Computed values

| formula | system | functional | remark | oxygen-17 quadrupolar coupling C_Q [MHz] |
|---|---|---|---|---|
| InGaZnO4 quenched into the amorphous state at 3 K ps⁻¹ | O atom (bonded to 2 In, 1 Ga and 1 Zn; to 1 In, 1 Ga and 1 Zn without the defect; 2.65 Å from the defect) at an O vacancy holding one H (charge -1; as H on metal; the missing O was bonded to 1 In, 1 Ga and 2 Zn; nearest metals Ga at 1.2 Å, Ga at 1.7 Å, Ga at 2.8 Å, Zn at 3.0 Å and In at 3.3 Å) | LAK on r2SCAN geometries | such values missed their lab check; a learned potential made the glass; it may ionize in a larger cell; metals trap two of the electrons, and in HSE06 such forms are almost never as stable as charge +1 | -2.70 |